DFT results

RPBE on rescaled r2SCAN geometries predicts that He trapped at a vacancy of Ta in Ta2N (space group P-31m) (remark: not checked against measurements) has a log₁₀ cv for 50% He trapping at 100 °C (cv in vacancies per host atom) of -50.3, a log₁₀ cv for 50% He trapping at 400 °C (cv in vacancies per host atom) of -27.9 and a log₁₀ cv for 50% He trapping at 800 °C (cv in vacancies per host atom) of -17.4.
PBEsol on rescaled r2SCAN geometries predicts that He trapped at a vacancy of Si in IrSi (space group Pnma) (remark: not checked against measurements) has a log₁₀ cv for 50% He trapping at 100 °C (cv in vacancies per host atom) of -24.2, a log₁₀ cv for 50% He trapping at 400 °C (cv in vacancies per host atom) of -13.9 and a log₁₀ cv for 50% He trapping at 800 °C (cv in vacancies per host atom) of -9.1.
r2SCAN gives He trapped at a vacancy of Sc in ScAl (space group Pm-3m) (remark: not checked against measurements) a log₁₀ cv for 50% He trapping at 100 °C (cv in vacancies per host atom) of -23.9, a log₁₀ cv for 50% He trapping at 400 °C (cv in vacancies per host atom) of -13.3 and a log₁₀ cv for 50% He trapping at 800 °C (cv in vacancies per host atom) of -8.4.